1. wolframite-type nickel(II) molybdate: DFT-PBEsol E_onset (α = 10 μm⁻¹) 1.414 eV, optical reflectivity at a wavelength of 589 nm 38.85 %, refractive index n (λ = 589 nm) 3.802, optical extinction coefficient at a wavelength of 589 nm 1.345, refractive index n (λ = 193 nm) 1.611, optical extinction coefficient at a wavelength of 193 nm 1.339
2. ScGeIO6 in P312: MS-B86bl (remark: doubtful: the cell's symmetry or starting geometry may have kept it from a lower structure) E_onset (α = 10 μm⁻¹) 2.273 eV, optical reflectivity at a wavelength of 589 nm 19.84 %, refractive index n (λ = 589 nm) 2.547, optical extinction coefficient at a wavelength of 589 nm 0.356, refractive index n (λ = 193 nm) 2.386, optical extinction coefficient at a wavelength of 193 nm 1.020
3. orthorhombic Ag2HgSiS4 in Pmn21, No. 31, -4.5% biaxial strain parallel to (001): GW (G0W0 from PBEsol) E_onset (α = 10 μm⁻¹) 2.694 eV, optical reflectivity at a wavelength of 589 nm 23.93 %, refractive index n (λ = 589 nm) 2.908, optical extinction coefficient at a wavelength of 589 nm 0.133, refractive index n (λ = 193 nm) 2.337, optical extinction coefficient at a wavelength of 193 nm 1.645
4. trigonal CsCaSbCl6 in P312, No. 149, -0.5% biaxial strain parallel to (0001): DFT-HSE06 E_onset (α = 10 μm⁻¹) 4.492 eV, optical reflectivity at a wavelength of 589 nm 7.691 %, refractive index n (λ = 589 nm) 1.768, optical extinction coefficient at a wavelength of 589 nm 0.000, refractive index n (λ = 193 nm) 2.402, optical extinction coefficient at a wavelength of 193 nm 0.519
5. trigonal AlB2N2P in P3m1, No. 156: OFR2 E_onset (α = 10 μm⁻¹) 3.506 eV, optical reflectivity at a wavelength of 589 nm 21.77 %, refractive index n (λ = 589 nm) 2.749, optical extinction coefficient at a wavelength of 589 nm 0.012, refractive index n (λ = 193 nm) 3.294, optical extinction coefficient at a wavelength of 193 nm 1.319
6. tetragonal Sr2Ca2Bi2Se in I4/mmm, No. 139, at 1 GPa: OFR2 E_onset (α = 10 μm⁻¹) 1.496 eV, optical reflectivity at a wavelength of 589 nm 39.50 %, refractive index n (λ = 589 nm) 3.920, optical extinction coefficient at a wavelength of 589 nm 1.308, refractive index n (λ = 193 nm) 0.907, optical extinction coefficient at a wavelength of 193 nm 1.365
7. Au2CdGeS4 in Pmn21: DFT-HSE06 E_onset (α = 10 μm⁻¹) 3.264 eV, optical reflectivity at a wavelength of 589 nm 22.53 %, refractive index n (λ = 589 nm) 2.807, refractive index n (λ = 193 nm) 2.203, optical extinction coefficient at a wavelength of 193 nm 1.584
8. Na2Se5 in C2/m, +0.75% shear strain between [001] and [010]: evGW0@r2SCAN E_onset (α = 10 μm⁻¹) 2.134 eV, optical reflectivity at a wavelength of 589 nm 35.35 %, refractive index n (λ = 589 nm) 3.882, optical extinction coefficient at a wavelength of 589 nm 0.430, refractive index n (λ = 193 nm) 1.469, optical extinction coefficient at a wavelength of 193 nm 1.480